Q: What does DFT-LDA give for neutral C in an interstitial position in Ag5Pb2O6 (P-31m, No. 162) (vs. pure elements, 26 atoms/cell) (remark: doubtful: it includes the strain energy of another functional's geometry)?
A: The ΔEf is 0.6 eV.

Task: estimate the r2SCAN meta-GGA result for a neutral Zn-on-N antisite in Sc3ZnN (Imma) (30-atom cell, from the pure elements).
Answer: ΔEf 8.4 eV

Task: estimate the PET-OMat-S (machine-learned potential) result for a neutral Zr vacancy (site 1 of 2) in Zr3Ti2N5 (I4/mmm) (50-atom cell, from the pure elements).
Answer: ΔEf 3.1 eV

Task: estimate the DFT (PBEsol) result for a neutral Zn vacancy in Ta4Ru5Zn (P4/mmm, No. 123) (vs. pure elements, 40 atoms/cell).
Answer: ΔEf 2.0 eV

Task: estimate the DFT (PBEsol) result for a neutral Ga vacancy in Sc4NiCu2Ga (R-3m, No. 166) (vs. pure elements, 32 atoms/cell).
Answer: ΔEf 2.0 eV

Q: What does r2SCAN meta-GGA give for a neutral Ti vacancy in Hf2TiInN (P4/mmm, No. 123) (vs. pure elements, 30 atoms/cell)?
A: The ΔEf is 1.8 eV.

Q: What does MACE-MPA-0 (machine-learned potential) give for neutral In on the Ga site in In3GaP2Sb2 (R3m, No. 160) (vs. pure elements, 32 atoms/cell)?
A: The ΔEf is 0.3 eV.

Q: What does rVV10 give for a neutral S vacancy (site 4 of 5) in Mo3SnS5Se3 (P3m1, No. 156) (vs. pure elements, 36 atoms/cell) (remark: doubtful: the cells may differ in a second way, such as a distortion that only some of them made, so their differences needn't come from the stated change)?
A: The ΔEf is -0.9 eV.

Q: What does SG4 give for a neutral P-on-Al antisite (site 3 of 3) in InAl3P2As2 (P1) (32-atom cell, from the pure elements)?
A: The ΔEf is 2.6 eV.

Task: estimate the r2SCAN meta-GGA result for neutral Sn on the Si site (site 2 of 3) in SnSi3 (C2/m, No. 12) (32-atom host supercell, Si-rich regime).
Answer: ΔEf -0.5 eV

Task: estimate the r2SCAN meta-GGA result for a neutral Fr vacancy in FrAgS (Cmcm, No. 63) (vs. pure elements, 24 atoms/cell).
Answer: ΔEf 3.1 eV

Task: estimate the DFT (PBEsol) result for a neutral native Sn interstitial in NiAu4Cu3Sn4 (Pmmm, No. 47) (vs. pure elements, 24 atoms/cell) (remark: doubtful: a label or description may not fit the structure that was computed).
Answer: ΔEf 2.1 eV

Task: estimate the r²SCAN+D3(BJ) result for a neutral Ti-on-Hf antisite (site 1 of 2) in Hf2Zr2TiSe10 (P3m1) (45-atom cell, from the pure elements).
Answer: ΔEf 0.9 eV

Q: What does HSE06 hybrid DFT give for a neutral C vacancy in Ti3GaC (Cmmm) (30-atom cell, from the pure elements) (remark: doubtful: it includes the strain energy of another functional's geometry)?
A: The ΔEf is 2.8 eV.

Q: What does MACE-MPA-0 (machine-learned potential) give for neutral Sb on the As site (site 1 of 2) in Ga6P3As2Sb (Pm, No. 6) (vs. pure elements, 24 atoms/cell)?
A: The ΔEf is 0.5 eV.

Task: estimate the BLYP result for a neutral Ge vacancy in La2AuGe (P4/mmm) (32-atom cell, from the pure elements) (remark: doubtful: it includes the strain energy of another functional's geometry).
Answer: ΔEf 0.5 eV

Q: What does r²SCAN+D3(BJ)-ATM give for a neutral Te vacancy (next to 3 Cu and 1 Ta) in Cu6TaVTe8 (P-4m2, No. 115) (vs. pure elements, 32 atoms/cell)?
A: The ΔEf is 3.9 eV.

Task: estimate the optB88-vdW result for a neutral Ba vacancy (next to 6 Au, 1 Ba and 6 Ge) in Ba4Au5Ge3 (Cm, No. 8) (vs. pure elements, 36 atoms/cell) (remark: doubtful: it includes the strain energy of another functional's geometry).
Answer: ΔEf 3.5 eV

Q: What does TPSS give for a neutral Al-on-Ag antisite in Mg3Ag2Al7 (R-3m) (48-atom cell, from the pure elements) (remark: doubtful: it includes the strain energy of another functional's geometry)?
A: The ΔEf is 0.7 eV.

Q: What does MACE-MPA-0 (machine-learned potential) give for a neutral Ga vacancy (site 5 of 5) in Ga5P4Sb (Cm, No. 8) (vs. pure elements, 30 atoms/cell)?
A: The ΔEf is 2.5 eV.

Task: estimate the DFT-LDA result for a neutral Zn vacancy (site 2 of 4) in Hg2Zn4S5Se (P3m1) (36-atom cell, from the pure elements) (remark: doubtful: it includes the strain energy of another functional's geometry).
Answer: ΔEf 3.3 eV

Task: estimate the r²SCAN+rVV10 result for neutral Sb on the Ga site (5-fold site) in Sr2Pt4Ga3Sb (P-4m2, No. 115) (vs. pure elements, 30 atoms/cell) (remark: doubtful: it includes the strain energy of another functional's geometry).
Answer: ΔEf 0.2 eV

Task: estimate the HSE06 hybrid DFT result for neutral Mn on the Mg site (next to 12 Mg) in Mg14YMn (P-6m2, No. 187) (vs. pure elements, 32 atoms/cell) (remark: doubtful: it includes the strain energy of another functional's geometry).
Answer: ΔEf 0.3 eV

Task: estimate the optPBE-vdW result for a neutral Nb-on-Ga antisite in Nb3Ru4Ga (R-3m) (32-atom cell, from the pure elements) (remark: doubtful: it includes the strain energy of another functional's geometry).
Answer: ΔEf 1.4 eV

Q: What does DFT (PBEsol) give for a neutral Zr vacancy in Zr4InGe (P4/mcc) (24-atom cell, from the pure elements)?
A: The ΔEf is 3.3 eV.

Q: What does PET-OMAD-S (machine-learned potential) give for a neutral W vacancy (site 1 of 7) in Ta3W13 (Amm2, No. 38) (32-atom host supercell, Ta-rich regime)?
A: The ΔEf is 3.5 eV.

Task: estimate the DFT (PBEsol) result for a neutral In vacancy in IrInO4 (P2/c, No. 13) (vs. pure elements, 24 atoms/cell).
Answer: ΔEf 4.5 eV

Q: What does PET-OMat-S (machine-learned potential) give for a neutral Pt vacancy (next to 3 Au, 6 Cu and 3 Pt) in Pt3Au2Cu4 (C2/m, No. 12) (vs. pure elements, 36 atoms/cell)?
A: The ΔEf is 1.0 eV.

Task: estimate the DFT (PBEsol) result for a neutral H interstitial in CsGaP (Immm) (30-atom cell, from the pure elements).
Answer: ΔEf -0.1 eV

Q: What does vdW-DF2 give for neutral Hf on the Sn site (site 1 of 3) in HfSn3S4Se4 (P3m1, No. 156) (vs. pure elements, 36 atoms/cell) (remark: doubtful: it includes the strain energy of another functional's geometry)?
A: The ΔEf is -3.7 eV.

Task: estimate the DFT-LDA result for a neutral S vacancy (site 5 of 5) in MgZn5S5Se (Pm, No. 6) (vs. pure elements, 24 atoms/cell).
Answer: ΔEf 3.9 eV

Task: estimate the HSE06 hybrid DFT result for a neutral In-on-Au antisite (site 1 of 5) in Au12CuIn3 (P4/mmm) (32-atom cell, from the pure elements) (remark: doubtful: it includes the strain energy of another functional's geometry).
Answer: ΔEf -0.3 eV